First-principles data

| Formula | Space group | Case | Theory | Remark | Ratio of maximum to minimum island width | Relative contribution of step edges parallel to [1-10] to the island perimeter [%] | Relative contribution of step edges parallel to [1-11] to the island perimeter [%] | Relative contribution of step edges parallel to [001] to the island perimeter [%] |
|---|---|---|---|---|---|---|---|---|
| Mo | Im-3m | large single-layer 2D island on the (110) terrace, no reconstruction, equilibrium shape at 0 K from the energies of steps running along [1-10], [1-11] and [001] | LDA on rescaled PBEsol geometries | the same calculation in r2SCAN+rVV10 missed its lab check | 1.34 | 8 | 76 | 16 |